Relaxed structures from a DFT study of a Si dangling bond (backed by two Si and one O) near the interface of HfSiO4 on Si(001)

They can include metastable forms and reference structures, such as a clean host or a free molecule. Learned potentials proposed many of the starting structures, and made any amorphous part.

A reaction's end (FH5Hf19O88Si123), relaxed in HSE06:
236
Lattice="10.8885 0 0 0 10.8885 0 -1.2979 0.0441 32.6726" pbc="T T T"
O 1.208 3.935 0.094
O 3.607 6.816 0.102
O 9.259 1.425 0.162
Si 4.835 5.769 0.446
Si 0.258 5.221 0.472
Si 5.633 10.243 0.456
Si 8.118 2.497 0.64
Si 7.437 8.652 0.641
Si 10.358 0.342 0.71
Si 2.558 7.922 0.733
Si 2.286 2.883 0.763
Si 9.339 4.178 1.742
Si 6.493 1.233 1.77
Si 6.463 6.868 1.801
Si 3.856 4.147 1.911
Si 3.853 9.524 1.863
Si 9.195 9.567 1.898
Si 1.052 1.409 2.059
Si 1.113 6.725 2.069
Si 7.901 5.486 3.093
Si 5.205 2.68 3.152
Si 10.568 8.169 3.229
Si 2.481 10.881 3.236
Si 7.863 0.024 3.286
Si 10.59 2.844 3.296
Si 5.136 8.145 3.283
Si 2.518 5.426 3.389
Si 6.577 4.08 4.496
Si 3.822 1.38 4.577
Si 9.236 1.421 4.602
Si 9.205 6.811 4.568
Si 1.095 9.519 4.57
Si 6.512 9.526 4.621
Si 1.095 4.097 4.686
Si 3.836 6.822 4.698
Si 10.627 0.028 5.91
Si 5.233 5.422 5.936
Si 5.16 0.018 5.957
Si 2.459 2.704 5.978
Si 7.891 2.764 5.951
Si 10.592 5.483 5.958
Si 2.438 8.191 5.983
Si 7.877 8.162 5.961
Si 1.09 1.348 7.327
Si 6.535 1.385 7.294
Si 3.839 4.087 7.291
Si 9.256 4.106 7.327
Si 1.072 6.828 7.314
Si 6.545 6.79 7.339
Si 9.268 9.546 7.27
Si 3.804 9.553 7.336
Si 2.464 5.459 8.629
Si 7.901 10.895 8.627
Si -0.269 2.729 8.672
Si 5.189 2.741 8.656
Si 7.908 5.448 8.707
Si -0.275 8.197 8.651
Si 5.169 8.168 8.677
Si 2.446 10.897 8.704
Si 3.841 1.392 10.013
Si 9.235 1.356 10.011
Si 1.124 4.102 10.001
Si 3.795 6.806 10.032
Si 9.272 6.844 10.023
Si 1.083 9.514 10.041
Si 6.56 9.536 10.015
Si 6.529 4.081 10.052
Si -0.233 5.482 11.338
Si 5.201 0.026 11.355
Si 7.868 2.686 11.397
Si 2.513 2.773 11.362
Si 5.168 5.462 11.394
Si 2.441 8.158 11.412
Si 7.905 8.174 11.399
Si -0.3 10.874 11.357
Si 1.127 1.359 12.597
Si 9.265 4.112 12.623
Si 3.857 9.548 12.695
Si 6.501 1.34 12.817
Si 3.851 4.113 12.803
Si 1.087 6.793 12.794
Si 6.529 6.816 12.757
Si 9.25 9.533 12.777
Si -0.206 2.752 13.869
Si 2.474 0.04 13.979
Si 7.892 5.381 14.034
Si -0.309 8.142 14.141
Si 5.198 8.238 14.115
Si 5.174 2.736 14.211
Si 2.491 5.472 14.17
Si 7.851 10.832 14.171
Si 9.294 1.467 15.206
Si 1.085 4.014 15.358
Si 9.132 6.774 15.447
Si 1.184 9.543 15.351
Si 3.702 1.378 15.486
Si 6.618 4.06 15.55
Si 3.882 6.871 15.513
Si 6.54 9.475 15.676
Si -0.089 0.259 16.45
Si -0.444 5.224 16.59
Si 5.637 5.862 16.685
Si 8.354 2.93 16.768
Si 2.772 8.521 16.808
Si 4.92 10.791 16.818
Si 2.043 2.453 16.851
Si 7.344 7.515 16.878
O 9.375 4.141 17.2
O 0.918 1.278 17.262
F -0.486 8.289 17.448
H 10.183 9.229 17.536
O 3.862 9.649 17.503
H 9.946 10.509 17.535
O 0.448 5.904 17.752
O 5.352 0.818 18.113
O 8.214 2.006 18.073
H 5.239 5.498 18.067
O 2.145 8.154 18.264
O 2.348 2.964 18.351
O 7.643 7.548 18.49
Hf 0.557 7.162 19.221
O 3.143 0.667 19.619
Si 4.771 1.02 19.606
O -0.37 0.446 19.835
O 9.903 8.552 19.892
Hf 3.198 9.432 19.887
Hf 8.809 1.73 19.958
Hf 1.518 2.132 20.001
O 9.78 5.899 19.993
O 4.153 7.757 20.137
O 5.067 2.478 20.212
O -0.129 3.271 20.158
O 7.465 0.417 20.317
O 4.293 5.081 20.254
O 1.907 6.338 20.332
O 1.267 9.291 20.252
O 8.312 3.65 20.428
Hf 8.23 7.309 20.377
Si -0.229 9.857 20.541
O 5.175 10.561 20.483
Si 9.696 4.407 20.709
Si 3.475 6.402 20.751
Si 4.233 3.652 21.004
O 2.693 3.204 21.097
O 7.566 9.007 21.282
Si 6.593 10.379 21.456
O 7.036 6.244 21.676
O 1.374 0.981 21.89
O 9.308 1.665 22.111
O 3.136 9.776 22.053
O -0.579 9.922 22.107
O 9.928 4.754 22.284
O 3.581 6.58 22.334
O 9.258 7.377 22.37
O 4.896 3.895 22.494
O 5.71 9.263 22.619
Si 2.647 0.312 22.714
O 6.9 0.573 22.673
O 3.814 1.367 22.924
Si 8.002 1.678 23.13
Si 9.636 6.047 23.225
Hf 7.32 8.022 23.203
Hf -0.19 0.434 23.336
Hf 6.543 5.054 23.333
Hf 4.104 8.203 23.329
O 7.315 3.115 23.37
O 5.715 6.977 23.898
O 2.061 8.005 24.038
O 1.834 0.034 24.102
O 8.235 5.898 24.069
Hf 4.558 2.697 24.196
O 0.028 6.189 24.175
O 8.891 1.016 24.362
O 7.836 9.143 24.675
Si 1.315 6.83 24.889
O 5.651 1.325 25.029
O -0.247 10.061 24.97
O 5.61 4.39 25.17
O 2.412 5.683 25.236
O 3.947 9.215 25.177
O 2.999 3.139 25.323
Hf 1.719 9.446 25.727
Hf 8.842 10.333 25.806
Si 2.514 4.4 26.215
O 0.925 7.697 26.197
Si 5.892 1.107 26.587
Si 4.504 9.278 26.701
O 7.426 0.684 26.927
O 1.064 4.268 26.947
O 9.813 1.18 26.975
O 5.623 8.172 27.075
O 5.043 10.739 27.082
Hf 5.702 4.429 27.214
O 1.185 10.642 27.224
O 5.618 2.503 27.314
O 8.968 9.193 27.421
O 3.581 4.614 27.45
O 3.139 9.118 27.535
O 7.619 4.719 27.742
Si 0.191 0.777 27.837
O 1.113 2.014 28.416
O 5.176 6.145 28.648
Si 5.779 7.655 28.627
Hf 8.392 1.097 28.688
Hf 0.587 4.092 28.788
O 9.557 3.21 28.892
Si 8.459 8.899 28.915
Si 8.636 4.598 28.99
O 7.363 7.694 28.998
O 3.523 0.845 29.08
O -0.933 5.605 29.069
O -0.603 0.303 29.201
O 7.832 10.271 29.485
Si 2.295 1.693 29.59
O 5.247 3.815 29.565
O 4.884 8.561 29.595
Hf 3.672 5.04 29.71
O 1.605 5.71 29.653
Hf 3.335 9.781 29.683
O 7.168 2.081 29.794
O -1.102 8.505 29.833
O 2.396 3.305 29.897
O 1.6 8.78 29.935
O 7.717 4.555 30.333
Si 6.547 3.404 30.44
Hf 0.162 7.01 30.406
O 1.567 0.663 30.617
Hf 0.182 10.094 30.751
O 3.968 5.383 31.599
O 3.849 10.259 31.582
O -0.945 6.089 31.74
H 6.569 8.294 31.948
O 6.129 3.191 31.977
O 0.412 8.412 32.066
O -1.035 10.774 32.077
H 1.683 2.226 32.338

A reaction's end (FH5Hf19O88Si123), relaxed in HSE06:
236
Lattice="10.8885 0 0 0 10.8885 0 -1.2979 0.0441 32.6726" pbc="T T T"
O 1.202 3.931 0.092
O 3.601 6.811 0.097
O 9.254 1.421 0.159
Si 4.831 5.767 0.445
Si 0.254 5.219 0.469
Si 5.631 10.241 0.46
Si 8.114 2.494 0.638
Si 7.432 8.649 0.642
Si 10.354 0.34 0.708
Si 2.556 7.919 0.734
Si 2.28 2.88 0.763
Si 9.334 4.175 1.739
Si 6.489 1.232 1.769
Si 6.456 6.866 1.801
Si 3.85 4.145 1.91
Si 3.849 9.521 1.863
Si 9.19 9.565 1.896
Si 1.046 1.407 2.058
Si 1.108 6.722 2.068
Si 7.894 5.482 3.09
Si 5.198 2.677 3.15
Si 10.561 8.166 3.226
Si 2.474 10.877 3.233
Si 7.858 0.021 3.285
Si 10.583 2.841 3.295
Si 5.13 8.142 3.283
Si 2.511 5.422 3.388
Si 6.57 4.077 4.493
Si 3.815 1.377 4.574
Si 9.229 1.417 4.602
Si 9.196 6.808 4.564
Si 1.088 9.515 4.566
Si 6.504 9.523 4.619
Si 1.087 4.094 4.685
Si 3.828 6.819 4.697
Si 10.62 0.022 5.907
Si 7.882 2.761 5.949
Si 5.225 5.417 5.933
Si 5.151 0.014 5.954
Si 2.45 2.7 5.975
Si 10.581 5.481 5.955
Si 2.429 8.188 5.981
Si 7.868 8.158 5.958
Si 1.081 1.342 7.323
Si 6.524 1.382 7.292
Si 3.83 4.083 7.287
Si 9.246 4.104 7.324
Si 1.059 6.827 7.312
Si 6.537 6.786 7.335
Si 3.794 9.55 7.333
Si 9.26 9.54 7.266
Si 2.451 5.454 8.62
Si 7.894 10.892 8.619
Si -0.279 2.724 8.665
Si 5.176 2.735 8.654
Si 7.896 5.444 8.707
Si -0.289 8.192 8.654
Si 5.159 8.164 8.671
Si 2.435 10.893 8.703
Si 3.827 1.387 10.013
Si 9.223 1.357 10.006
Si 1.115 4.094 9.992
Si 6.516 4.076 10.049
Si 3.778 6.802 10.021
Si 9.26 6.835 10.028
Si 1.066 9.514 10.041
Si 6.556 9.532 10.002
Si 5.199 0.019 11.341
Si -0.244 5.461 11.335
Si 7.855 2.681 11.397
Si 2.498 2.77 11.364
Si 5.147 5.456 11.382
Si 2.424 8.15 11.402
Si 7.892 8.174 11.398
Si -0.314 10.882 11.358
Si 1.106 1.371 12.608
Si 9.255 4.096 12.633
Si 6.5 6.814 12.738
Si 3.852 9.541 12.668
Si 6.49 1.331 12.813
Si 3.839 4.109 12.803
Si 1.076 6.773 12.781
Si 9.233 9.543 12.775
Si 2.486 0.042 13.945
Si -0.234 2.74 13.914
Si 7.866 5.387 14.009
Si -0.313 8.14 14.108
Si 5.168 8.228 14.103
Si 5.169 2.732 14.205
Si 2.475 5.461 14.175
Si 7.832 10.834 14.183
Si 9.286 1.428 15.268
Si 1.216 9.509 15.283
Si 1.059 4.031 15.391
Si 9.095 6.81 15.398
Si 3.686 1.379 15.475
Si 6.623 4.056 15.537
Si 3.867 6.858 15.52
Si 6.504 9.459 15.659
Si -0.069 0.146 16.424
Si -0.489 5.301 16.556
Si 5.633 5.848 16.672
Si 2.004 2.42 16.841
Si 8.365 2.96 16.787
Si 2.751 8.519 16.796
Si 4.895 10.786 16.807
Si 7.327 7.51 16.862
O 0.917 1.202 17.2
O 9.377 4.192 17.202
O 3.837 9.648 17.502
F 10.097 10.118 17.527
O 0.297 6.183 17.664
H 7.838 10.009 17.892
O 5.327 0.819 18.103
O 8.207 2.089 18.122
H 5.243 5.481 18.055
O 2.064 8.219 18.247
O 2.282 2.927 18.349
H 7.489 10.453 18.374
O 7.642 7.49 18.474
Hf 0.569 7.199 19.282
O 3.14 0.67 19.633
Si 4.77 1.023 19.605
O 9.904 8.575 19.808
O -0.328 0.501 19.859
Hf 3.185 9.444 19.879
Hf 8.828 1.776 19.985
Hf 1.507 2.13 20.033
O 9.809 5.919 20.02
O 4.139 7.76 20.065
O 5.07 2.48 20.208
O -0.127 3.292 20.181
O 4.324 5.08 20.246
O 1.933 6.291 20.298
O 1.259 9.262 20.295
O 7.469 0.478 20.361
Hf 8.233 7.322 20.357
O 8.321 3.686 20.475
Si -0.239 9.879 20.499
O 5.189 10.568 20.479
Si 9.712 4.433 20.742
Si 3.499 6.405 20.717
Si 4.245 3.655 21.004
O 2.705 3.215 21.102
O 7.571 9.024 21.261
Si 6.6 10.397 21.466
O 7.049 6.26 21.669
O 1.385 0.982 21.91
O 9.322 1.684 22.135
O 3.151 9.78 22.051
O -0.61 9.934 22.065
O 9.957 4.774 22.312
O 3.601 6.616 22.294
O 9.274 7.396 22.361
O 4.91 3.902 22.492
O 5.719 9.269 22.615
Si 2.661 0.312 22.725
O 6.914 0.566 22.705
O 3.827 1.368 22.931
Si 8.012 1.68 23.151
Si 9.648 6.075 23.235
Hf 7.33 8.029 23.19
Hf -0.189 0.411 23.328
Hf 6.554 5.062 23.331
Hf 4.116 8.212 23.333
O 7.319 3.116 23.389
O 5.722 6.981 23.888
O 2.08 8.002 24.045
O 8.24 5.924 24.065
O 1.844 10.911 24.107
Hf 4.578 2.701 24.198
O 0.027 6.22 24.197
O 8.908 1.01 24.373
O 7.845 9.139 24.671
Si 1.331 6.833 24.901
O 5.659 1.323 25.034
O -0.24 10.039 24.962
O 5.621 4.401 25.169
O 2.419 5.673 25.229
O 3.962 9.224 25.183
O 3.017 3.135 25.325
Hf 1.736 9.447 25.735
Hf 8.854 10.322 25.808
Si 2.525 4.395 26.215
O 0.956 7.695 26.215
Si 5.904 1.109 26.591
Si 4.516 9.285 26.707
O 7.436 0.678 26.927
O 1.074 4.263 26.945
O -1.069 1.176 26.976
O 5.635 8.178 27.08
O 5.051 10.746 27.093
Hf 5.711 4.435 27.215
O 1.192 10.643 27.223
O 5.636 2.508 27.312
O 3.589 4.615 27.449
O 8.976 9.182 27.423
O 3.15 9.122 27.538
O 7.627 4.725 27.742
Si 0.198 0.777 27.839
O 1.119 2.013 28.418
O 5.181 6.148 28.648
Si 5.786 7.657 28.632
Hf 8.4 1.096 28.688
Hf 0.593 4.093 28.787
O 9.563 3.21 28.89
Si 8.467 8.895 28.918
Si 8.643 4.598 28.991
O 7.369 7.692 29.005
O 3.528 0.846 29.084
O -0.925 5.605 29.069
O -0.597 0.302 29.202
O 7.839 10.269 29.483
Si 2.299 1.694 29.594
O 5.254 3.818 29.561
O 4.89 8.563 29.599
Hf 3.677 5.04 29.71
O 1.612 5.711 29.65
Hf 3.341 9.782 29.688
O 7.172 2.08 29.791
O -1.095 8.503 29.835
O 2.401 3.307 29.898
O 1.607 8.781 29.938
O 7.724 4.552 30.333
Si 6.552 3.402 30.438
Hf 0.168 7.009 30.409
O 1.57 0.664 30.621
Hf 0.186 10.094 30.755
O 3.969 5.382 31.599
O 3.849 10.259 31.585
O -0.943 6.088 31.738
H 6.562 8.292 31.948
O 6.128 3.188 31.973
O 0.412 8.412 32.067
O -1.037 10.774 32.075
H 1.678 2.223 32.338

A reaction's end (FH3Hf19O88Si123), relaxed in HSE06:
234
Lattice="10.8885 0 0 0 10.8885 0 -1.2979 0.0441 32.6726" pbc="T T T"
O 1.196 3.938 0.099
O 3.597 6.818 0.1
O 9.251 1.428 0.165
Si 4.826 5.773 0.449
Si 0.249 5.227 0.474
Si 5.625 10.248 0.465
Si 8.11 2.5 0.642
Si 7.428 8.657 0.648
Si 10.351 0.346 0.71
Si 2.551 7.925 0.738
Si 2.275 2.888 0.768
Si 9.328 4.184 1.744
Si 6.483 1.24 1.773
Si 6.45 6.874 1.806
Si 3.844 4.153 1.916
Si 3.843 9.529 1.868
Si 9.186 9.574 1.902
Si 1.041 1.414 2.062
Si 1.102 6.731 2.073
Si 7.888 5.491 3.096
Si 5.192 2.686 3.156
Si 10.556 8.175 3.232
Si 2.468 10.885 3.24
Si 7.852 0.03 3.289
Si 10.577 2.85 3.299
Si 5.124 8.15 3.289
Si 2.505 5.431 3.393
Si 6.563 4.087 4.5
Si 3.808 1.387 4.58
Si 9.222 1.428 4.606
Si 9.19 6.818 4.571
Si 1.08 9.525 4.574
Si 6.498 9.534 4.625
Si 1.08 4.104 4.69
Si 3.821 6.829 4.703
Si 10.612 0.034 5.914
Si 5.217 5.428 5.94
Si 5.144 0.025 5.961
Si 2.443 2.71 5.981
Si 7.875 2.772 5.955
Si 10.575 5.491 5.961
Si 2.422 8.199 5.988
Si 7.862 8.169 5.965
Si 1.072 1.355 7.33
Si 6.516 1.394 7.298
Si 3.821 4.095 7.294
Si 9.238 4.116 7.331
Si 1.052 6.838 7.319
Si 6.529 6.799 7.342
Si 3.787 9.562 7.34
Si 9.251 9.554 7.274
Si 7.883 0.017 8.63
Si 2.442 5.466 8.629
Si 2.427 0.017 8.708
Si -0.287 2.737 8.673
Si 5.169 2.749 8.661
Si 7.889 5.458 8.713
Si -0.295 8.207 8.659
Si 5.151 8.177 8.68
Si 3.818 1.401 10.017
Si 9.213 1.371 10.014
Si 1.105 4.108 10.002
Si 3.77 6.815 10.03
Si 9.251 6.853 10.032
Si 1.061 9.527 10.05
Si 6.542 9.547 10.016
Si 6.507 4.093 10.056
Si -0.254 5.483 11.341
Si 5.181 0.035 11.355
Si 7.845 2.699 11.403
Si 2.492 2.783 11.37
Si 5.139 5.472 11.394
Si 2.419 8.164 11.415
Si 7.883 8.189 11.405
Si -0.321 10.895 11.363
Si 1.1 1.382 12.612
Si 9.243 4.122 12.634
Si 3.837 9.556 12.692
Si 6.474 1.352 12.819
Si 3.829 4.123 12.812
Si 1.068 6.79 12.793
Si 6.492 6.833 12.751
Si 9.226 9.557 12.78
Si -0.234 2.769 13.899
Si 2.455 0.047 13.971
Si 7.854 5.402 14.023
Si -0.324 8.154 14.12
Si 5.169 8.251 14.124
Si 5.153 2.748 14.22
Si 2.469 5.476 14.186
Si 7.825 10.858 14.176
Si 9.275 1.468 15.235
Si 1.174 9.526 15.327
Si 1.051 4.04 15.397
Si 9.086 6.825 15.41
Si 3.669 1.384 15.486
Si 3.861 6.877 15.528
Si 6.606 4.077 15.555
Si 6.517 9.495 15.674
Si -0.135 0.176 16.438
Si -0.5 5.308 16.561
Si 5.634 5.885 16.686
Si 1.98 2.417 16.848
Si 8.356 2.969 16.78
Si 2.739 8.53 16.806
Si 4.892 10.796 16.815
Si 7.333 7.551 16.878
O 0.873 1.216 17.214
O 9.363 4.202 17.209
O 3.836 9.652 17.504
F 9.914 10.216 17.514
O 0.301 6.182 17.665
O 5.338 0.819 18.108
O 8.218 2.06 18.094
H 5.246 5.52 18.071
O 2.066 8.217 18.26
O 2.283 2.916 18.353
O 7.643 7.536 18.488
Hf 0.581 7.176 19.294
O 3.149 0.657 19.637
Si 4.779 1.011 19.609
O 9.922 8.557 19.803
O -0.302 0.475 19.857
Hf 3.196 9.432 19.892
Hf 8.837 1.73 19.955
Hf 1.514 2.116 20.037
O 9.81 5.892 20.015
O 4.149 7.746 20.065
O 5.083 2.463 20.221
O -0.118 3.273 20.175
O 7.502 0.406 20.311
O 4.342 5.065 20.253
O 1.951 6.266 20.3
O 1.274 9.234 20.32
Hf 8.246 7.304 20.362
O 8.325 3.644 20.452
Si -0.224 9.856 20.505
O 5.199 10.552 20.476
Si 9.707 4.401 20.733
Si 3.515 6.389 20.72
Si 4.255 3.64 21.011
O 2.715 3.201 21.104
O 7.589 8.997 21.271
Si 6.619 10.374 21.445
O 7.059 6.238 21.669
O 1.391 0.967 21.914
O 9.329 1.661 22.114
O 3.166 9.773 22.058
O -0.607 9.915 22.068
O 9.944 4.746 22.305
O 3.614 6.608 22.297
O 9.287 7.375 22.357
O 4.915 3.889 22.502
O 5.734 9.254 22.611
Si 2.667 0.301 22.732
O 6.916 0.571 22.663
O 3.827 1.361 22.941
Si 8.02 1.671 23.13
Si 9.656 6.051 23.228
Hf 7.344 8.013 23.195
Hf -0.186 0.399 23.324
Hf 6.565 5.047 23.333
Hf 4.132 8.202 23.337
O 7.339 3.111 23.377
O 5.735 6.969 23.893
O 2.088 7.992 24.043
O 8.251 5.914 24.067
O 1.846 10.898 24.111
Hf 4.575 2.695 24.207
O 0.045 6.194 24.179
O 8.906 0.997 24.358
O 7.849 9.135 24.67
Si 1.337 6.822 24.893
O 5.67 1.319 25.031
O -0.24 10.033 24.963
O 5.628 4.39 25.172
O 2.429 5.666 25.231
O 3.966 9.216 25.184
O 3.015 3.127 25.336
Hf 1.736 9.436 25.734
Hf 8.855 10.321 25.806
Si 2.526 4.391 26.22
O 0.951 7.684 26.204
Si 5.907 1.105 26.589
Si 4.517 9.281 26.709
O 7.438 0.676 26.928
O 1.075 4.266 26.949
O -1.067 1.175 26.973
O 5.636 8.176 27.084
O 5.051 10.743 27.091
Hf 5.712 4.429 27.219
O 1.192 10.639 27.219
O 5.634 2.503 27.312
O 8.975 9.181 27.422
O 3.591 4.613 27.454
O 3.15 9.117 27.539
O 7.627 4.722 27.747
Si 0.2 0.775 27.836
O 1.121 2.011 28.417
Si 5.787 7.656 28.636
Hf 8.402 1.096 28.688
O 5.181 6.147 28.653
Hf 0.594 4.092 28.79
O 9.564 3.208 28.892
Si 8.467 8.895 28.918
Si 8.644 4.596 28.995
O 7.37 7.691 29.008
O 3.526 0.843 29.088
O -0.925 5.603 29.074
O -0.595 0.3 29.199
O 7.842 10.269 29.483
Si 2.298 1.692 29.596
O 5.255 3.816 29.563
O 4.891 8.562 29.603
Hf 3.677 5.04 29.714
O 1.612 5.711 29.655
Hf 3.341 9.78 29.691
O 7.174 2.079 29.793
O -1.095 8.504 29.836
O 2.4 3.306 29.9
O 1.605 8.783 29.942
O 7.725 4.551 30.337
Si 6.552 3.401 30.44
Hf 0.168 7.011 30.413
O 1.566 0.669 30.626
Hf 0.183 10.097 30.758
O 3.965 5.385 31.604
O 3.846 10.261 31.589
O -0.946 6.094 31.742
O 6.126 3.189 31.975
H 6.557 8.3 31.954
O 0.408 8.418 32.07
O -1.042 10.78 32.076
H 1.673 2.232 32.343
